At the HSE06 on r²SCAN geometries level, an O atom (bonded to 1 In, 1 Ga and 1 Zn; 1.81 Å from the defect) at interstitial H (charge +1; as a hydroxyl; nearest metals In at 2.6 Å, In at 2.6 Å, Ga at 2.8 Å, Zn at 3.1 Å and In at 3.1 Å) in low-density non-crystalline InGaZnO4 (mass density 5.53 g/cm³) (remark: such values missed their lab check; a learned potential made the glass; includes a lasting rearrangement of the glass) shows a quadrupole coupling C_Q of ¹⁷O of -4.84 MHz.
At the HSE06 on r²SCAN geometries level, an O atom (bonded to 1 In and 3 Zn at 1.90 to 2.50 Å) in amorphous In-Ga-Zn oxide (In:Ga:Zn = 2:1:3) (defect-free, quenched sample 1) (remark: such values missed their lab check; a learned potential made the glass) shows a quadrupole coupling C_Q of ¹⁷O of 3.11 MHz.
According to r2SCAN meta-GGA, an O atom (bonded to 1 In and 2 Ga at 1.84 to 2.15 Å) in amorphous mixed oxide of indium, gallium and zinc in the atomic proportions 10:1:1 (defect-free, quenched sample 4) (remark: such values missed their lab check; a learned potential made the glass) has a quadrupole coupling C_Q of ¹⁷O of 5.23 MHz and a field-gradient asymmetry η of 0.47.
At the r2SCAN meta-GGA level, an O atom (bonded to 2 In and 1 Ga; 3.29 Å from the defect) at interstitial H (charge -1; as a hydroxyl; nearest metals Zn at 2.4 Å, Zn at 2.4 Å, Ga at 2.5 Å, Zn at 2.6 Å and Ga at 2.8 Å) in amorphous mixed oxide of indium, gallium and zinc in the atomic proportions 4:2:3 (remark: such values missed their lab check; a learned potential made the glass; it may ionize in a larger cell; metals trap two of the electrons, and in HSE06 such forms are almost never as stable as charge +1) shows a quadrupole coupling C_Q of ¹⁷O of 3.97 MHz and a field-gradient asymmetry η of 0.41.